Within r²SCAN, a dilute Hf dopant in orthorhombic MnCoP (space group #62) (remark: it replaces Mn; with a chemical potential of -0.91 eV for the replaced atom) is found to have a solution energy referenced to the solute's elemental chemical potential of -1.52 eV.

Within r2SCAN+rVV10 with HSE06 band edges, a Hᵢ center in orthorhombic GeS₂ (space group #43) is found to have a zero-phonon line energy E_ZPL for capture of a hole by the defect with charge -1 of 1.86 eV, a structural relaxation energy after a defect of charge -1 captures a hole of 0.65 eV, an emission peak energy for radiative hole capture in charge state -1 of 1.20 eV and a PL FWHM (300 K, hole capture, initial charge -1) of 0.46 eV.

Within r²SCAN, the (0001) surface plane of hexagonal GdZnIn (space group #194) (top layer half a layer of Gd, then ZnIn) is found to have an azimuthally averaged tensile surface stress of 0.0 N/m.

Within DD-RSH-CAM, a Hᵢ center in monoclinic YOF (space group #14) is found to have a transition level (+1/−1) above E_v of 5.37 eV and a transition level (+1/−1) below E_c of 3.23 eV.

Within HSE06, the (111̄) surface plane of monoclinic K₄Ti₃S₁₄ (space group #15) (top layer K, then S, from the bulk band edges) is found to have a CBM depth below vacuum of 2.10 eV.

The (110) surface plane of cubic YPd₂Sn (space group #225) (top layer YPd₂Sn, then YPd₂Sn) was studied in r²SCAN, where its out-of-plane displacement of outer yttrium atoms (positive away from the slab centre) equals 0.23 Å, its out-of-plane displacement of outer palladium atoms (positive away from the slab centre) equals -0.13 Å and its out-of-plane displacement of outer tin atoms (positive away from the slab centre) equals 0.02 Å.

Within r²SCAN, a random alloy of Fe0.233Nb0.767B (space group Cmcm) is found to have an atomic volume of 10.9 A^3/atom.

Within r2SCAN+rVV10, the (01-12) surface of Bi4In2S9 (space group P-3c1) (ending in S over 2 S) is found to have an out-of-plane displacement of outer sulfur atoms (positive away from the slab centre) of -0.04 Å.